Computed values

compound; case; functional; remark; E^f at E_F of the metal electrode, vs. N₂ and O₂ molecules [eV]
N_O in an amorphous-HfO₂ stack between TiN(001) electrodes carrying 5.2×10¹⁴ additional O per cm²; 2.1 Å from the terminating plane of the electrode at interface 1, local bonding 1 Hf + 1 Ti, density per area 8.6×10¹³ cm⁻²; HSE06 hybrid DFT; "one site in one model; its own relaxation would lower it; not checked against measurements"; 4.11